DFT results

compound & case & theory & remark & result \\
\hline
amorphous oxide of Ga and Zn in the atomic ratio 2:1 & Zn atom (neighbours O at 1.99, 2.02 and 2.04 Å; H at 1.71 Å; nearest metal Zn at 2.90 Å; 1.71 Å from the defect) at an O vacancy holding one H (charge 0; as H on metal; the missing O was bonded to 2 Ga and 2 Zn; nearest metals Ga at 1.9 Å, Zn at 2.1 Å, Ga at 2.1 Å, Zn at 3.2 Å and Ga at 3.2 Å) & LAK on r²SCAN geometries & a learned potential made the glass; this form is never the stable one in HSE06 & s contribution to the local spin moment in the PAW sphere 0.010 electrons; p component of the local spin magnetization in the PAW sphere 0.011 electrons; d-orbital spin population in the atom's PAW sphere 0.005 electrons \\
OH-terminated α-cristobalite SiO₂(101) with 4.9 single Si-OH groups per nm² & band of the Si-O stretch of OH bonded to Si (mixed with the motion of the slab's own bonds; 2 modes per cell) at the reacting site after the step O-H* + HfBr4 → O-HfBr3* + HBr, 1.6 nm² surface cell & r²SCAN+rVV10 & such values missed their lab check in r2SCAN+rVV10; the product may have lower forms & mean harmonic wavenumber weighted by IR intensity 950 1/cm; harmonic wavenumber after deuteration (H → D) 930 1/cm \\
amorphous oxide of In and Zn in the atomic ratio 5:1 & O atom (bonded to 3 In; to 4 In without the defect; 2.98 Å from the defect) at interstitial H (charge -1; as H on metal; nearest metals In at 1.8 Å, In at 2.6 Å, In at 2.7 Å, In at 3.0 Å and In at 3.1 Å) & DFT (r2SCAN) & not checked against measurements; a learned potential made the glass; usually not the lowest form at this charge; without the cell's charged background, about 0.2 eV higher per unit of positive charge; with the core hole its sign may differ & initial-state contribution to the O 1s binding energy shift from the average over O atoms in the defect-free film -0.40 eV; initial-state O 1s core-level binding energy shift relative to the same atom in the defect-free structure 0.01 eV \\
the aqueous conversion of [Ni(SO4)(OH)(H2O)4]⁻ (octahedral, triplet, ligand bound by 1 sulfuryl O) to [Ni(SO4)(OH)(H2O)3]⁻ (octahedral, triplet, ligand bound by 2 sulfuryl O) & balanced by liquid water; ligand, in any protonation state: sulfate & r²SCAN-D4/SMD//B3LYP-D4 with no outer waters & not checked against measurements & standard-state Gibbs free energy change (25 °C) 7.5 kJ mol⁻¹ \\